DFT results

1. Ca2Ti3O8 (C2/m): DD-r2SCANH theoretical band gap 5.29 eV
2. TaON (C2/m): TASK theoretical excess of the least direct gap over the band gap in TASK 0.25 eV
3. AgCu2AsTe4 (I-42m): Boltzmann equation in r2SCAN+rVV10 (remark: without scattering by electrons) ratio of the lattice thermal conductivity in r2SCAN with dispersion forces at 300 K in the best direction to that in the worst 1.42, lattice thermal conductivity in r2SCAN with dispersion forces at 300 K in the worst direction 1.95 W/(m K), mean lattice thermal conductivity at 300 K by the Boltzmann equation in r2SCAN 2.50 W/(m K)
4. beta-ZnP2 (P21/c): DFT-r2SCAN density 3.59 g/cm³, energy above competing phases -121 meV/atom, cohesive energy 3.08 eV/atom [measured: density 3.55 g/cm³ (β, monoclinic)]
5. geikielite (MgTiO3) (R-3): DFT-r2SCAN mean linear thermal expansion at 300 K in the full quasi-harmonic approximation by r2SCAN 8.4 10⁻⁶/K, share of the positive part of the expansion at 300 K that modes with a negative Grüneisen parameter cancel, by r2SCAN 0.00 % [measured: linear thermal expansion coefficient 9.2 10⁻⁶/K (313 to 673 K, commercial dielectric ceramic grade)]
6. CaTaN2 (R-3m), temperature: 300: self-consistent phonons (a learned potential corrected by r2SCAN, on DFT's structure as the potential relaxed it when warm) lowest static frequency in the superlattice at 300 K by SCPH in a potential corrected to r2SCAN 69 cm⁻¹, static frequency of the softest mode that doubles the cell at 300 K by SCPH in a potential corrected to r2SCAN 69 cm⁻¹, static frequency of the lowest optical mode at Γ at 300 K by SCPH in a potential corrected to r2SCAN 157 cm⁻¹, anharmonicity σ, with zero-point motion, at 300 K by SCPH in a potential corrected to r2SCAN 0.23, volume at 300 K by SCPH in a potential corrected to r2SCAN 12.15 Å³ per atom, vibrational free energy at 300 K by SCPH in a potential corrected to r2SCAN 34.3 meV per atom
7. ZrSn(BO3)2 (R-3): DFT-HSE06 theoretical least direct gap 4.69 eV, theoretical band gap with spin-orbit coupling 4.57 eV, density 4.46 g/cm³, energy above competing phases 76 meV/atom
8. MgHgSe2 (I-42d): r2SCAN+rVV10 net moment 0.00 μB per atom
9. enargite-type copper thiophosphate: MPB, on r2SCAN with the gap of HSE06 least pitch of two waveguides at 1550 nm 1334 nm
10. Mn4Nb2O9 (P-3c1): DFT-r2SCAN energy of formation -2.43 eV per atom
11. HfGeSe (P4/nmm): DFT-r2SCAN energy of formation -1.06 eV per atom
12. BaLa2O4 (Fd-3m): DFT-r2SCAN shear modulus 28 GPa, Young's modulus 76 GPa
13. LiAgGeF6 (P-31c): DFT-r2SCAN net moment 0.00 μB per atom
14. Sc2HfSe4 (Cmmm), (010) surface: DFT-r2SCAN surface energy 0.45 J/m²
15. BiRhS (P213): G0W0 with spin-orbit coupling theoretical band gap 0.80 eV
16. V3MoO6 (R32): DFT-r2SCAN bulk modulus 218 GPa